formula, symmetry, system, method, remark, result
hydroxylated m-ZrO2(-111) with 4.5 × 10¹⁴ bridging OH/cm², -, "reaction Mo(NMe2)4 → Mo(NMe2)3* + NMe2* (with further changes of bonds; Mo(NMe2)4 = tetrakis(dimethylamido)molybdenum), 1.33 nm² cell", optB88-vdW//r²SCAN+rVV10, not checked against measurements; other bonds change too, reaction energy (from the separated reactants to the adsorbed products) -3.13 eV
tetragonal Mo5Si3, I4/mcm, "(101) top surface, current along [11-1], single crystal with fully diffuse surfaces", r²SCAN + a Boltzmann size-effect model, not checked against measurements; its bulk resistivity comes from a calculation that missed its lab check, thin-film resistivity at 295 K (5 nm thick) 54.8 μΩ cm; thin-film resistivity at 295 K (10 nm thick) 47.4 μΩ cm; thin-film resistivity at 295 K (20 nm thick) 43.8 μΩ cm
the reaction SiN(C(CH3)(NCH3))(CH3)* → Me-amd* + Si* on Rh(111), -, "Me-amd: N,N'-dimethylacetamidinate", rev-vdW-DF2, -, N-Si distance in the transition state (breaking bond) 2.43 Å; magnitude of the transition state's imaginary frequency (rigid slab) 146 cm-1; net Bader charge on the adsorbate in the transition state 0.53 e; zero-point correction to the forward barrier -0.04 eV
solution reaction HCl + Hf(OH)3(OAl(OH)2(H2O)) → Al(OH)3(H2O) + HfCl(OH)3 (solvent: water), -, "undissociated molecules at 1 mol/L in pure water, no explicit solvent", LC-ωPBE-D3(BJ)/SMD//B3LYP-D4, checked against only a few measurements, Gibbs energy of reaction at 25 °C -26.3 kJ/mol
gas-phase dissociative ionization e⁻ + TaCl4(dmae) → TaCl4⁺ + dmae + 2 e⁻, -, dmae: 2-dimethylaminoethoxo, PBE0-D3(BJ)//ωB97X-D3(BJ), not checked against measurements, thermochemical threshold energy at 0 K 11.83 eV
rocksalt MgO with 4 Mg replaced by Be in a supercell of 16 formula units, -, "one quasi-random cell, (111) film clamped to the lattice of TiN, space group P1", r²SCAN+rVV10, not checked against measurements; for one orientation of the dopants, mean bond length of Be 1.594 Å; shortest bond of Be 1.545 Å; effective coordination number of Be 2.9; largest displacement of Be from its ideal site 1.02 Å; mean bond length of Mg 2.096 Å; shortest bond of Mg 1.973 Å
Al(CH3)3 on Al/Sc-terminated Al3Sc(111) with 8.6 preadsorbed Cl atoms/nm², -, 1.16 nm² cell, r²SCAN+rVV10//rev-vdW-DF2, the same calculation in rev-vdW-DF2 missed its lab check on clean surfaces; it binds differently on the clean surface, change in adsorption energy from the clean surface (positive if weaker) 0.55 eV
wurtzite aluminum nitride, No. 186, substitutional carbon impurity at the aluminum site (C_Al), r²SCAN with HSE06 band edges, the host's gap may be too narrow; this method missed its lab check, transition level above valence band (+1/0) 3.87 eV; transition level below conduction band (+1/0) 1.73 eV; transition level above valence band (0/-1) 4.11 eV; transition level below conduction band (0/-1) 1.49 eV
Si-terminated fluorite CoSi2(111)/N/Si-terminated fluorite CoSi2(111) junction with 8.2 N atoms/nm², -, "listed from the bottom up, close-packed rows parallel, the two leads twinned", r²SCAN + Landauer transport, this method missed its lab check on sharp joins of pure metals; an idealized interface; may not be converged; a lower structure may exist, specific resistance 6.92 fΩ m²; mean electron reflection probability 85.1 %; Landauer conductance per area 0.1230 ×10¹⁵ S/m²
the gas-phase dissociative ionization e⁻ + FeH(CO)2 → FeH(CO) + CO⁺ + 2 e⁻, -, -, r²SCAN-D4//ωB97X-D3(BJ), not checked against measurements; a ground state's spin is unsure, thermochemical threshold energy at 0 K 14.79 eV
individual copper adatom on a two-monolayer pseudomorphic palladium film on W(110), -, -, transition-state theory on RPBE with r²SCAN+rVV10's prefactor, not checked against measurements; the added element's arrangement is assumed, rate per path of hopping in the easiest direction (25 °C) 470000 s⁻¹; rate per path of hopping in the easiest direction (100 °C) 1.1e+07 s⁻¹; rate per path of hopping in the easiest direction (250 °C) 4.3e+08 s⁻¹; rate per path of hopping in the easiest direction (400 °C) 3.2e+09 s⁻¹
a-InGaZnO4 model prepared by cooling at 3 K/ps, -, "O atom (bonded to 4 Zn; 2.60 Å from the defect) at interstitial H (charge +1; as a hydroxyl; nearest metals Zn at 2.3 Å, Ga at 2.4 Å, Zn at 2.4 Å, In at 2.6 Å and Zn at 2.7 Å)", DFT-r2SCAN, "not checked against measurements; a learned potential made the glass; without the cell's charged background, about 0.2 eV higher per unit of positive charge; with the core hole its sign may differ", initial-state O 1s binding-energy shift (relative to its element's mean in the defect-free film) -0.46 eV; initial-state O 1s binding-energy shift (relative to the same atom without the defect) -0.10 eV
SiH3(NEt2) adsorbed on bare α-Al2O3(0001), -, "coverage 0.73 per nm², intact", r²SCAN+rVV10, "partly dissociated, with a bond stretched by over 18%; at best metastable, as a reacted form is lower in r2SCAN+rVV10", shortest bond from adsorbate N to surface Al 1.90 Å; shortest bond from adsorbate Si to surface O 1.72 Å; shortest bond from adsorbate H to surface Al 1.67 Å; largest change in Si-H bond length on adsorption 0.283 Å; largest change in Si-N bond length on adsorption 0.237 Å; largest change in C-N bond length on adsorption 0.030 Å
gas-phase ion-pair formation e⁻ + TiCpF2 → TiCpF⁺ + F⁻ + e⁻, -, -, B2GP-PLYP-D3(BJ)//ωB97X-D3(BJ), not checked against measurements, thermochemical threshold energy at 0 K 9.20 eV
monoclinic HfO2, P21/c, "Si on Hf's site, net spin 0 μB at charge 0 and 1 μB at charge -1, in a metastable form at charge 0", DFT-r2SCAN, one vibration describes it poorly; such values missed their lab check, "Huang Rhys factor (charge 0, from the geometry of charge -1) 46; effective phonon energy (charge 0, along the 0/-1 configuration coordinate) 39 meV; effective phonon energy (charge -1, along the 0/-1 configuration coordinate) 29 meV"
SrF2 (111), -, "ligand transfer F* + Al(CH3)3 → CH3* + AlF(CH3)2, which hands CH3 to a top Sr atom (originally bonded to 7 F), 1.29 nm² cell", HSE06-D3(BJ)//r²SCAN+rVV10, not checked against measurements; the ligand ends on another atom, reaction energy (from the separated reactants to the separated products) 1.02 eV
zinc-blende Si0.5Ge0.5, No. 216, "fluorine interstitial (F_i), an ordered alloy, charge 0, spin 1/2, about Cs symmetry, nucleus: Si with 4 Ge at 2.38 to 2.40 Å, 5.51 Å from the atom with the most spin, mean of 2 alike", DFT-HSE06, this charge is never the stable one, net spin on the atom (in its Voronoi cell) 0.023 electrons; net s spin on the atom (in its PAW sphere) 0.004 electrons; net p spin on the atom (in its PAW sphere) 0.008 electrons
gaseous SnCl2(NCMe), -, name: (acetonitrile)dichlorotin, ωB97M-V without VV10//ωB97X-D3(BJ), not checked against measurements, mean static electronic polarizability 14.6 Å³
amorphous In-Ga-Zn oxide (In:Ga:Zn = 1:3:2), -, "Ga atom (bonded to 4 O at 1.81 to 1.90 Å) (the higher in coupling of 2 such), defect-free, quenched sample 7", HSE06 on r²SCAN geometries, such values missed their lab check; a learned potential made the glass, quadrupole coupling C_Q of ⁷¹Ga 20.4 MHz
HfSiO4 (amorphous), -, one H2 molecule, transition-state theory on PBE0-D3(BJ) on r²SCAN+rVV10 geometries, "not checked against measurements; a learned potential made the glass; uncertain by an order of magnitude or more; a real film may be far more permeable; in some cells the top is approximate, as no saddle converged", "log10 of the permeability in mol/(m s Pa) (dilute gas, 25 °C, median over 5 cells) -24.1; log10 of the permeability in mol/(m s Pa) (dilute gas, 200 °C, median over 5 cells) -20.1; log10 of the permeability in mol/(m s Pa) (dilute gas, 400 °C, median over 5 cells) -18.1; log10 of the permeability in mol/(m s Pa) (dilute gas, 900 °C, median over 5 cells) -16.0"
[Ga(C2H7NO)(OH)(H2O)3]²⁺(aq), -, "octahedral, singlet, ligand bound by 1 alcohol OH and 1 amine N, protonated at coordinated alcohol O; ligand, in any protonation state: ethanolamine", B3LYP-D4/C-PCM with no outer waters, -, highest harmonic wavenumber 3814 cm-1
monoclinic HfO2(010) between Pt(111) electrodes, -, Hf atom (bonded to 4 O at 1.97 to 2.12 Å and 2 Pt at 2.67 to 3.29 Å; 2.7 Å into the monoclinic HfO2(010) from the electrode's outer plane) in a stack, r²SCAN ΔSCF, atoms' shifts narrowly missed their lab check; one small model of the interface; the shift's zero is unsure by a few tenths of an eV; the frozen core made Hf's shifts 21% too large in test molecules, core-level Hf 4f binding-energy shift (relative to the mean line 3 to 5.5 Å from the metal in the monoclinic HfO2(010)) -0.29 eV
H interstitial in amorphous In-Ga-Zn-O (In:Ga:Zn = 2:2:1), -, 168-atom sample no. 6, DD-PBE0 + transition-state theory with r²SCAN prefactors, "a learned potential made the glass; the activation energy is too high, to judge by measurements; corrected for the glass's own relaxation", "activation energy of the defect's diffusivity (charge +1, 100 to 400 °C) 1.25 eV; log10 of the diffusivity's Arrhenius prefactor in cm²/s (charge +1, 100 to 400 °C) -1.5"
intermetallic PtAl, No. 198, "free-standing [110] nanowire (d = 0.8 nm), 24 atoms per repeat, as Al12Pt12", RPBE on rescaled r²SCAN geometries, this method missed its lab check on elements' work functions, work function 4.54 eV